Computed values

compound  space group  case  method  remark  result
Ru  P63/mmc, No. 194  (0001) cleavage with Cu replacing Ru atoms at the fracture plane, 7.9 Cu per nm² or 1 per 2 primitive cells of the plane, neutral cell, cut between atomic planes 2.13 Å apart  r²SCAN  r2SCAN probably overstates the clean faces' magnetism  cleavage stress σ at an opening of 2.2 Å (unrelaxed) 6.09 GPa
Sb  R-3m, No. 166  brittle cleavage parallel to the (0001) crystallographic plane, A7 structure, cut between atomic planes 2.37 Å apart  r²SCAN  -  cleavage stress σ at an opening of 1.05 Å (unrelaxed) 1.33 GPa; cleavage stress σ at an opening of 1.4 Å (unrelaxed) 1.13 GPa; cleavage stress σ at an opening of 1.9 Å (unrelaxed) 0.77 GPa; cleavage stress σ at an opening of 2.6 Å (unrelaxed) 0.39 GPa; cleavage stress σ at an opening of 3.6 Å (unrelaxed) 0.12 GPa
P  Cmce, No. 64  brittle cleavage parallel to the (001) crystallographic plane, black-phosphorus-type structure, axes a < c < b, cut between atomic planes 0.76 Å apart  r2SCAN+rVV10  -  cleavage stress σ at an opening of 1.05 Å (unrelaxed) 10.9 GPa; cleavage stress σ at an opening of 1.4 Å (unrelaxed) 8.57 GPa; cleavage stress σ at an opening of 1.9 Å (unrelaxed) 4.57 GPa; cleavage stress σ at an opening of 2.6 Å (unrelaxed) 1.44 GPa; cleavage stress σ at an opening of 3.6 Å (unrelaxed) 0.56 GPa
SiC  P63mc, No. 186  (0001) cleavage with H occupying interstitial sites on the fracture plane, 4H polytype, 6.1 H per nm² or 1 per 2 primitive cells of the plane, neutral cell, cut between atomic planes 1.89 Å apart, with Si outermost on one side and C on the other  r²SCAN  -  cleavage stress σ at an opening of 2.2 Å (unrelaxed) 2.02 GPa
Rh  Fm-3m, No. 225  (111) cleavage with O occupying interstitial sites on the fracture plane, 4.0 O per nm² or 1 per 4 primitive cells of the plane, neutral cell, cut between atomic planes 2.19 Å apart  r²SCAN  r2SCAN probably overstates the clean faces' magnetism  cleavage stress σ at an opening of 0.25 Å (unrelaxed) 24.5 GPa; cleavage stress σ at an opening of 0.38 Å (unrelaxed) 26.5 GPa; cleavage stress σ at an opening of 0.45 Å (unrelaxed) 26.2 GPa; cleavage stress σ at an opening of 0.65 Å (unrelaxed) 22.8 GPa; cleavage stress σ at an opening of 0.9 Å (unrelaxed) 17.2 GPa; cleavage stress σ at an opening of 1.4 Å (unrelaxed) 8.19 GPa
PbSe  Fm-3m, No. 225  brittle cleavage parallel to the (100) crystallographic plane, cut between atomic planes 3.09 Å apart, with Pb and Se outermost on both sides  r²SCAN  -  cleavage stress σ at an opening of 1.4 Å (unrelaxed) 2.00 GPa; cleavage stress σ at an opening of 1.9 Å (unrelaxed) 1.02 GPa; cleavage stress σ at an opening of 2.6 Å (unrelaxed) 0.36 GPa; cleavage stress σ at an opening of 3.6 Å (unrelaxed) 0.08 GPa
MoSi2  P6222, No. 180  brittle cleavage parallel to the (10-11) crystallographic plane, C40 structure, a cut that shares one atomic plane's atoms between the two sides, with Si outermost on both sides  r²SCAN  r2SCAN probably overstates the clean faces' magnetism; treated as a metal, though r2SCAN gives it a small gap; this cut was chosen for its relaxed work, and a flat one may break fewer bonds  cleavage stress σ at an opening of 1.05 Å (unrelaxed) 25.1 GPa; cleavage stress σ at an opening of 1.4 Å (unrelaxed) 14.5 GPa; cleavage stress σ at an opening of 1.9 Å (unrelaxed) 6.41 GPa; cleavage stress σ at an opening of 2.6 Å (unrelaxed) 2.96 GPa; cleavage stress σ at an opening of 3.6 Å (unrelaxed) 1.10 GPa
Si  Fd-3m, No. 227  (111) cleavage with Ge replacing Si atoms at the fracture plane, 3.9 Ge per nm² or 1 per 2 primitive cells of the plane, neutral cell, cut between atomic planes 2.36 Å apart  r²SCAN  -  cleavage stress σ at an opening of 2.2 Å (unrelaxed) 2.59 GPa
SnO  P4/nmm, No. 129  brittle cleavage parallel to the (001) crystallographic plane, litharge structure, cut between atomic planes 2.48 Å apart, with Sn outermost on both sides  r2SCAN+rVV10  -  cleavage stress σ at an opening of 1.4 Å (unrelaxed) 1.70 GPa; cleavage stress σ at an opening of 1.9 Å (unrelaxed) 1.36 GPa; cleavage stress σ at an opening of 2.6 Å (unrelaxed) 0.84 GPa; cleavage stress σ at an opening of 3.6 Å (unrelaxed) 0.38 GPa
Ga2O3  C2/m, No. 12  brittle cleavage parallel to the (-201) crystallographic plane, β-gallia-type structure, axes b < c < a, β = 104°, cut between atomic planes 1.07 Å apart, with Ga outermost on both sides  r²SCAN  -  cleavage stress σ at an opening of 0.15 Å (unrelaxed) 24.2 GPa; cleavage stress σ at an opening of 0.3 Å (unrelaxed) 33.6 GPa; cleavage stress σ at an opening of 0.45 Å (unrelaxed) 35.7 GPa; cleavage stress σ at an opening of 0.6 Å (unrelaxed) 33.9 GPa; cleavage stress σ at an opening of 0.8 Å (unrelaxed) 29.9 GPa; cleavage stress σ at an opening of 1.05 Å (unrelaxed) 24.1 GPa
NiGa  Pm-3m  cleavage on the (100) plane, cut between atomic planes 1.44 Å apart, with Ga outermost on one side and Ni on the other  r²SCAN  r2SCAN probably overstates the clean faces' magnetism  cleavage stress σ at an opening of 1.05 Å (unrelaxed) 21.9 GPa; cleavage stress σ at an opening of 1.4 Å (unrelaxed) 17.7 GPa; cleavage stress σ at an opening of 1.9 Å (unrelaxed) 11.4 GPa; cleavage stress σ at an opening of 2.6 Å (unrelaxed) 4.89 GPa; cleavage stress σ at an opening of 3.6 Å (unrelaxed) 1.20 GPa
Ir  Fm-3m  cleavage through a sheet of Pt on Ir sites in the (111) plane, 3.91 Pt per nm² or 1 per 4 primitive cells of the plane, neutral cell, cut between atomic planes 2.22 Å apart  r²SCAN  -  cleavage stress σ at an opening of 0.25 Å (unrelaxed) 34.7 GPa; cleavage stress σ at an opening of 0.45 Å (unrelaxed) 39.3 GPa; cleavage stress σ at an opening of 0.65 Å (unrelaxed) 35.8 GPa; cleavage stress σ at an opening of 0.9 Å (unrelaxed) 27.9 GPa; cleavage stress σ at an opening of 1.4 Å (unrelaxed) 13.9 GPa; cleavage stress σ at an opening of 2.2 Å (unrelaxed) 4.04 GPa
HfB2  P6/mmm  cleavage on the (0001) plane, AlB2-type structure, cut between atomic planes 1.74 Å apart, with B outermost on one side and Hf on the other  r²SCAN  r2SCAN probably overstates the clean faces' magnetism  cleavage stress σ at an opening of 0.15 Å (unrelaxed) 25.1 GPa; cleavage stress σ at an opening of 0.3 Å (unrelaxed) 40.3 GPa; cleavage stress σ at an opening of 0.45 Å (unrelaxed) 48.4 GPa; cleavage stress σ at an opening of 0.6 Å (unrelaxed) 51.8 GPa; cleavage stress σ at an opening of 0.67 Å (unrelaxed) 52.1 GPa; cleavage stress σ at an opening of 0.8 Å (unrelaxed) 51.0 GPa
HfSi2  Cmcm  cleavage on the (100) plane, C49 structure, axes c < a < b, a cut that shares one atomic plane's atoms between the two sides, with 1 Hf and 1 Si per cell outermost on one side and 1 Hf and 3 Si per cell on the other  r²SCAN  r2SCAN probably overstates the clean faces' magnetism; this cut was chosen for its relaxed work, and a flat one may break fewer bonds  cleavage stress σ at an opening of 0.15 Å (unrelaxed) 13.8 GPa; cleavage stress σ at an opening of 0.3 Å (unrelaxed) 22.0 GPa; cleavage stress σ at an opening of 0.45 Å (unrelaxed) 26.0 GPa; cleavage stress σ at an opening of 0.6 Å (unrelaxed) 26.9 GPa; cleavage stress σ at an opening of 0.8 Å (unrelaxed) 25.3 GPa; cleavage stress σ at an opening of 1.05 Å (unrelaxed) 21.7 GPa
AlAs  F-43m  cleavage on the (111) plane, cut between atomic planes 2.46 Å apart, with Al outermost on one side and As on the other  r²SCAN  -  cleavage stress σ at an opening of 1.05 Å (unrelaxed) 16.6 GPa; cleavage stress σ at an opening of 1.4 Å (unrelaxed) 13.5 GPa; cleavage stress σ at an opening of 1.9 Å (unrelaxed) 6.92 GPa; cleavage stress σ at an opening of 2.6 Å (unrelaxed) 2.83 GPa; cleavage stress σ at an opening of 3.6 Å (unrelaxed) 0.56 GPa